DFT results

Task: estimate the LDA on r²SCAN+rVV10 geometries result for Sc in place of Li at the 180° domain wall on (11-20) in R3c LiNbO3 (the Y wall, charge +2, defect at (0.25, 0.25, 0.25) of the non-polar parent's rhombohedral cell, one defect per 82 Å² of wall) (remark: not checked against measurements; uncorrected for its images' field, which can attract the wall).
Answer: binding energy to the wall (positive if they attract) 0.019 eV and size of its energy difference between the two domains 0.002 eV

Q: What does B2GP-PLYP-D3(BJ)//ωB97X-D3(BJ) give for the gas-phase dissociative ionization e⁻ + CoI(CO)2 → Co(CO)2 + I⁺ + 2 e⁻ (remark: not checked against measurements; the double hybrid and the other functionals disagree; includes a large, rough spin-orbit shift; spin-contaminated)?
A: The thermochemical threshold energy at 0 K is 12.16 eV.

Task: estimate the r²SCAN+rVV10//rev-vdW-DF2 result for SiH* → H* + Si* on SiCl-precovered Rh(111) (7.0 SiCl/nm²) (in-plane cell area 1.01 nm²) (remark: the same calculation in rev-vdW-DF2 missed its lab check on clean surfaces' barriers; the barrier may be too high, as the path starts above the reactants' lowest state; the layer rearranges into a higher form than its reference, and a lower one may exist; the slab's lower magnetic state isn't used).
Answer: activation barrier from the adsorbed reactant 1.02 eV and reverse activation barrier from the separately adsorbed products 1.01 eV

Q: What does PBE0-D3(BJ)//ωB97X-D3(BJ) give for the gas-phase dissociation Hf(NEt2) → Hf + NEt2 (remark: not checked against measurements; an atom's spin-orbit lowering may be too small)?
A: The bond dissociation energy at 0 K is 3.84 eV.